Calculated properties

Task: estimate the r2SCAN+rVV10 result for the etch step (*C)3CH + H(g) → (*C)2CH2 + *C• (H• breaking the C-C back bond) on diamond(111), with one H on each top C atom (0.88 nm² cell).
Answer: r(C–H) (newly formed bond, product) 1.10 Å